## O-deficient monoclinic ZrO2 (P21/c) with 1.56% of O sites vacant and uncompensated, clamped to the polar phase's (001) plane at 0% biaxial strain, in its own lowest orientation, Zr32O63 cell
r²SCAN+rVV10 results
mean Born effective charge of Zr: 5.26 e
mean Born effective charge of O: -2.67 e

## amorphous In-Zn oxide (In:Zn = 1:3), O atom (bonded to 1 In and 3 Zn; 3.49 Å from the defect) at an O vacancy (charge +2; the missing O was bonded to 2 In and 2 Zn; nearest metals Zn at 1.8 Å, Zn at 2.4 Å, In at 2.6 Å, Zn at 2.6 Å and In at 2.7 Å)
r2SCAN results
remark: such values missed their lab check; a learned potential made the glass
quadrupole coupling C_Q of ¹⁷O: -2.28 MHz
field-gradient asymmetry η: 0.79

## gas-phase dissociative electron attachment e⁻ + Sn(NEtMe)3 → Sn(NEtMe)2⁻ + NEtMe
B2GP-PLYP-D3(BJ)//ωB97X-D3(BJ) results
remark: not checked against measurements
thermochemical threshold energy at 0 K: 0.35 eV

## bare monoclinic HfO2(-111), reaction Hf* + NbCl5(g) → [1 Nb in Hf's place, with 1 Cl adsorbed]* + HfCl4(g) at a top Hf atom (originally bonded to 6 O), 1.31 nm² cell
rev-vdW-DF2//r²SCAN+rVV10 results
remark: not checked against measurements
reaction energy of the conversion: -0.95 eV

## wurtzite AlN with B on 16.7% of the cation sites, (0001) film at -1% biaxial strain, one quasi-random Al40B8N48 cell, lowest unconstrained path found for polarization reversal in 48 formula units
PBEsol results
remark: not checked against measurements
switching barrier: 82.2 meV per formula unit

## fluorinated (010)-oriented beta-phase Ga2O3, fluorine areal density 11.6×10¹⁴ cm⁻², reaction Ga(acac)* + 2 F* → Ga vacancy + GaF2(acac)(g) at a top Ga atom (originally bonded to 3 F and 2 O), 1.37 nm² cell
rev-vdW-DF2//r²SCAN+rVV10 results
remark: not checked against measurements; the surface is metastable, as it has a lower form
desorption energy of the etch product: 3.94 eV

## the reaction Zr(N(CH3)2)3* → Zr(N(CH3)2)2* + N(CH3)2* on Si-terminated ZrSi2(021) (axes c < a < b)
optB88-vdW//rev-vdW-DF2 results
remark: the same calculation in rev-vdW-DF2 missed its lab check
activation barrier from the adsorbed reactant: 0.21 eV

## Ca/Hf co-doped rocksalt Al0.67Sc0.33N with 2.08% Ca and 2.08% Hf on the cation sites, stress-free, one quasi-random Al30Sc16HfCaN48 cell
LDA results
remark: not checked against measurements
lattice constant a: 4.206 Å

## amorphous Ta2O5 surface with an OH density of 4.7 nm⁻², tricarbonyl(trimethylenemethane)ruthenium adsorbed on a full inhibitor layer of bis(dimethylamino)dimethylsilane (bound by SiMe2(NMe2)2 + H* → SiC4H12N* + C2H7N; 3.1 per nm²), 1.27 nm² cell
HSE06-D3(BJ)//r²SCAN+rVV10 results
remark: not checked against measurements; one patch of a glass that a learned potential made; the slab has a lower form
molecular adsorption energy (negative if bound): -0.44 eV

## rhombohedral Pb2ZrTiO6 (R3m), point defect Ge_Ti, in the growth that favours it most, with chemical potentials relative to the elements of -0.8 eV for Ge and -5.26 eV for Ti
r²SCAN with HSE06 band edges results
remark: not checked against measurements
formation energy with Fermi level at valence band top (charge +2): 0.67 eV
formation energy with Fermi level at valence band top (charge +1): 0.34 eV
formation energy with Fermi level at valence band top (charge 0): 0.42 eV
formation energy with Fermi level in mid gap: 0.42 eV

## α-quartz SiO2 (P3221), C on Si's site next to interstitial H, charge +1, C1 symmetry, local vibrational mode: the 3rd highest of 6
PBEsol at r²SCAN's lattice results
remark: its lab check passed, but had no case like this
harmonic wavenumber: 1489 cm-1

## AlN(0001), with NH2 on three in four of the top Al atoms and NH3 on the rest, band of the rock of NH3 bonded to Al (6 modes per cell), 1.0 nm² cell
r²SCAN+rVV10 results
remark: the slab has an unscreened polarization field
harmonic wavenumber (intensity-weighted mean): 894 cm-1
harmonic wavenumber with D in place of H: 686 cm-1

## the reaction SiH4* → SiH3* + H* on Mo(110) precovered with 2.9 (CH3)3CN per nm², 1.75 nm² cell
RPBE//rev-vdW-DF2 results
remark: an adsorbed state may be short-lived
reverse activation barrier from the separately adsorbed products: 0.72 eV

## SiMe3(NMe2) adsorbed on amorphous Al2O3 with 7.2 OH per nm², coverage 0.90 per nm², intact
r²SCAN+rVV10 results
remark: one small patch, and a learned potential made the glass; the surface is metastable, as it has a lower form
shortest bond from adsorbate N to surface Al: 2.12 Å
largest change in Si-N bond length on adsorption: 0.107 Å
largest change in C-N bond length on adsorption: 0.044 Å
largest change in Si-C bond length on adsorption: -0.018 Å

## the gas-phase dissociative ionization e⁻ + ZnO → Zn⁺ + O + 2 e⁻
r²SCAN-D4//ωB97X-D3(BJ) results
remark: not checked against measurements; the neutral has a lower form
thermochemical threshold energy at 0 K: 10.89 eV

## OH-bearing a-InGaZnO4 + 5.2 HF(ads)/nm² in a rearranged geometry, reaction HF(g) → HF(surface, split or whole), 1.16 nm² cell
RPBE//r²SCAN+rVV10 results
remark: not checked against measurements; a rebuilt layer, which a real surface needn't reach; one patch of a glass that a learned potential made
mean reaction energy (from zero up to this coverage): -0.74 eV
mean reaction energy (from 3.4 per nm² up to this coverage): -0.73 eV

## cyclo[CCCH2CH2CHCHCHCH2]* → cyclo[CCCH2CH2CCHCHCH2]* + H* on Rh(211)
harmonic transition-state theory on r²SCAN+rVV10//rev-vdW-DF2 results
remark: the same calculation in rev-vdW-DF2 missed its lab check on barriers; the slab's lower magnetic state isn't used
log10 of the forward rate constant in s⁻¹ (200 °C): 6.2
log10 of the forward rate constant in s⁻¹ (300 °C): 7.5
log10 of the forward rate constant in s⁻¹ (400 °C): 8.3
log10 of the backward rate constant in s⁻¹ (300 °C, per site at unit coverages): 7.9

## gaseous VO, name: vanadium monoxide
r²SCAN-D4//ωB97X-D3(BJ) results
adiabatic ionization energy: 7.60 eV

## isolated Zr⁰–Ba⁰ atom pair, lowest electronic state found, classical scattering by the repulsive part of the potential, by centre-of-mass energy
scalar-relativistic PBE0 results
remark: not checked against measurements
momentum-transfer cross section (at 100 eV): 5.76 Å²
momentum-transfer cross section (at 300 eV): 3.61 Å²
momentum-transfer cross section (at 1000 eV): 1.94 Å²
momentum-transfer cross section (at 3000 eV): 1.04 Å²

## bare TiN(100) surface, tricarbonyl(trimethylenemethane)ruthenium adsorbed on a full inhibitor layer of pyridine (bound by pyridine → C5H4N* + ½ H2; 4.5 per nm²), less one molecule per cell,, 1.78 nm² cell
transition-state theory on optB88-vdW//r²SCAN+rVV10 results
remark: not checked against measurements; with estimated vibrations
log10 of the rate constant of molecular desorption in s⁻¹ (150 °C): 11.7
log10 of the rate constant of molecular desorption in s⁻¹ (250 °C): 12.9

## antiperovskite Sc3InN (Pm-3m), r2SCAN structure
r²SCAN + SOC + Boltzmann transport with a constant mean free path results
remark: the same calculation in r2SCAN missed its lab check
ordinary weak-field Hall coefficient at 295 K (negative if electron-like): -3.95 ×10⁻¹⁰ m³/C

## amorphous 1:4:1 indium-gallium-zinc oxide, In atom (bonded to 5 O; to 6 O without the defect; 2.55 Å from the defect) at an O vacancy (charge 0; the missing O was bonded to 1 In and 2 Ga; nearest metals Ga at 1.3 Å, Ga at 1.7 Å, In at 2.5 Å, Ga at 3.1 Å and Ga at 3.4 Å)
LAK on r²SCAN geometries results
remark: such values missed their lab check, which had only other elements; a learned potential made the glass
quadrupole coupling C_Q of ¹¹⁵In: 265 MHz

## bixbyite In2O3 (Ia-3), point defect Zn_In, charge -1, on the In site with 6 O at 2.18 Å, atom: In with 6 O at 2.14 to 2.24 Å, 3.3 Å from the defect
r2SCAN results
Bader charge of In (ground state): 1.93 e
change in the Bader charge of In (from the perfect crystal): -0.01 e

## isolated slab with 8 metal-atom layers built from bulk P42/nmc Hf0.5Zr0.5O2 in the (112) orientation, indexed on a 3.6 × 3.6 × 5.2 Å cell, Hf and Zr in alternate planes, at -1.5% biaxial strain, bare
r²SCAN+rVV10 results
remark: not checked against measurements
in-plane stress along the cell's 4.99 Å edge (of the equally strained bulk crystal, positive if tensile): -7.67 GPa
in-plane stress perpendicular to the cell's 4.99 Å edge (of the equally strained bulk crystal, positive if tensile): -2.46 GPa
in-plane shear stress magnitude along the cell's 4.99 Å edge (of the equally strained bulk crystal): 0.04 GPa
surface stress along the cell's 4.99 Å edge (positive if tensile): -1.87 N/m
surface stress perpendicular to the cell's 4.99 Å edge (positive if tensile): 8.41 N/m
magnitude of the shear surface stress along the cell's 4.99 Å edge: 0.25 N/m